one Hf atom on free-standing monolayer h-BN with a 21.8° tilt boundary of pentagons and heptagons, with B-B bonds; RPBE on r²SCAN+rVV10 geometries (remark: not checked against measurements; an electronic state is unsure; from below, a trap on the path costs more to leave); Eb(top→bottom) through the sheet, referenced to the landing site 2.91 eV; crossing barrier from the lower face to the upper face, with the landed adatom as initial state 2.29 eV
Al(ads) on Mo(321) predosed with Al to 5.4 atoms per nm², 1.11 nm² cell; RPBE//rev-vdW-DF2 (remark: the same calculation in rev-vdW-DF2 missed its lab check on clean surfaces); ΔE_form vs. Al(s) -0.47 eV; E_ads − E_ads(clean surface), positive if weaker 0.63 eV
breaking of the Si–O bond by aqueous HF plus H3O⁺ in a Si(NH2)3-OSiH3 cluster representing silicon oxynitride, 3 further explicit waters, etchant at 1 mol/L, its parts already together, associative path; ωB97M-V/C-PCM//B3LYP-D4 (remark: this method missed its lab check; in ωB97M-V/SMD it lies below a neighboring minimum, so is no barrier from that side); G_rel of the 2nd TS (2 H transfers, T = 25 °C, zero at isolated reactants) -72.3 kJ mol⁻¹; free energy of the H-transfer transition state TS4 relative to the isolated reactants at 25 °C -94.1 kJ mol⁻¹
Ru(0001) (clean surface), reaction Hf(MeCp)2Me(OMe) → C14H19HfO* + H* (by C-H scission; Hf(MeCp)2Me(OMe) = methoxo(methyl)bis(methylcyclopentadienyl)hafnium) at a full inhibitor layer of butanal (bound by butanal → C4H7O* + ½ H2; 3.8 per nm²), less one molecule per cell,, 1.57 nm² cell; r²SCAN+rVV10; TS bond length of the reacting C–H pair 1.61 Å; TS bond length of the reacting H–Ru pair 1.70 Å; TS bond length of the reacting C–Ru pair 2.32 Å
the reaction CH2CCHC* → CH2C* + CHC* on Ir(111); optB88-vdW//rev-vdW-DF2 (remark: the same calculation in rev-vdW-DF2 missed its lab check); reaction barrier measured from the adsorbed reactant 1.48 eV
gaseous BiCl2(OiPr); PBE0-D3(BJ); Bi-L bond length (L bound through Cl) 2.440 Å; Bi-L bond length (L bound through O) 2.021 Å; IAO atomic charge at the Bi center 1.26 e; Q_Bader of the central Bi 1.66 e
fluorite-type cobalt disilicide, vacancy-assisted diffusion of substitutional Pd on Co sites, path: the lowest for long-range travel; RPBE (remark: not checked against measurements); migration barrier 2.25 eV; migration volume ΔVm = ∂Em/∂P 3.2 Å^3; biaxial strain sensitivity of the activation energy for migration, (001) plane, tension positive, signed minimum over orientations -77 meV/%; rate of change of the diffusion barrier with equibiaxial tensile strain in the (001) plane, highest value over orientations 57 meV/%; min. dE_m/dε over orientations (uniaxial stress ∥ [100], tensile ε > 0) -58 meV/%; (∂Em/∂ε)_max over orientations, uniaxial stress along [100], tension positive 24 meV/%
a-HfO2 with OH coverage of 6.7 nm⁻², N atom (bonded to 2 C and Hf; accepting an H bond from O) of intact adsorbed HfCp(NMe2)3, coverage 0.84 per nm²; HSE06 ΔSCF on r²SCAN+rVV10 geometries (remark: its lab check passed, but had no case like this; one small patch, and a learned potential made the glass; at best metastable, as a reacted form is lower; a bond of the surface opens); N 1s binding energy (referenced to the vacuum level of the adsorbate-free surface, calibrated to one measured line) 402.64 eV
unsupported 8-cation-layer (101) slab cleaved from ferroelectric o-Hf0.5Zr0.5O2 (Pca21), polar axis c, Hf and Zr in alternate planes, with 2 × (O replaced by 2 F) on each face per 37 Å² cell; r²SCAN+rVV10 (remark: not checked against measurements; it may have no barrier to the lower form; only metastable); vacuum level on the side the polarization points toward minus that on the opposite side -1.82 eV; change in ionization potential relative to the bare film (from the bulk VBM, averaged over both surfaces) 2.19 eV
CCHCHCCHC adsorbed on the Rh(111) surface precovered with 6.0 × 10^14 O atoms/cm², 1.01 nm² cell; rev-vdW-DF2 (remark: this method missed its lab check on clean surfaces); reaction energy of formation from gaseous CH4 and gaseous H2 7.29 eV; E_ads − E_ads(clean surface), positive if weaker 1.16 eV
the reaction NH2* → NH* + H* on Ni-terminated δ-Ni2Si(100) (axes b < a < c); rev-vdW-DF2 (remark: this method missed its lab check); reaction barrier measured from the adsorbed reactant 1.53 eV
SiI4 on the 2×1 Si(100) surface, each dimer half OH- and half H-terminated, with the OH ends all on one side of the row, coverage 0.85 per nm², intact; r²SCAN+rVV10 (remark: not checked against measurements); ΔE_ads (negative means binding) -0.63 eV
wurtzite AlN with Mg on 25% of the cation sites and Ta on 12.5% of the cation sites, (0001) film at +1% biaxial strain, one quasi-random Al30Mg12Ta6N48 cell, uniform polarization reversal through the layered hexagonal structure; HSE06 on r²SCAN+rVV10 geometries; theoretical energy band gap (at the transition state) 1.62 eV
reaction TiCl(NH2)3(g) → Ti(NH2)3(g) + Cl(g); r²SCAN-D4//ωB97X-D3(BJ) (remark: not checked against measurements); bond strength (BDE, 0 K) 4.73 eV
amorphous gallium-zinc oxide (1:5 Ga:Zn), Zn atom (neighbours O at 1.90, 1.98, 1.99 and 2.09 Å; nearest metal Zn at 2.66 Å; 2.4 Å from the defect) at interstitial H (charge 0; as H on metal; nearest metals Zn at 1.7 Å, Zn at 1.8 Å, Zn at 2.4 Å, Zn at 2.7 Å and Zn at 3.4 Å); HSE06 on r²SCAN geometries (remark: a learned potential made the glass; the structure isn't a minimum in HSE06; the isotropic part lacks core polarization; this form is never the stable one in HSE06); a_iso(⁶⁷Zn) -15.3 MHz; principal ⁶⁷Zn HFCC (smallest in magnitude) -14.8 MHz; ⁶⁷Zn hyperfine tensor eigenvalue of second-largest magnitude -15.4 MHz; ⁶⁷Zn hyperfine principal value (largest in magnitude) -15.6 MHz
amorphous indium gallium zinc oxide with an atomic ratio of In:Ga:Zn = 1:1:2, Zn atom (neighbours O at 1.83, 1.85 and 1.99 Å; nearest metal Ga at 2.75 Å; 2.39 Å from the defect) at an O vacancy (charge +2; the missing O was bonded to 1 Ga and 2 Zn; nearest metals Zn at 2.4 Å, Zn at 2.5 Å, Ga at 3.0 Å, Zn at 3.6 Å and Zn at 3.6 Å); LAK ΔSCF on r²SCAN geometries (remark: not checked against measurements; a learned potential made the glass; without the cell's charged background, about 0.2 eV higher per unit of positive charge); Zn 2p BE shift vs. mean Zn BE of the defect-free film 0.73 eV